First-principles data

r²SCAN gives CdO<sub>2</sub>Tl [No. 123] a density of 9.92 g/cm³, an energy above competing phases of 157 meV/atom, a cohesive energy of 3.06 eV/atom and a states at Fermi level of 0.21 per eV per atom.
HSE gives Rb2WO3(TeO3) [P213] a volume of 16.9 Å³/atom.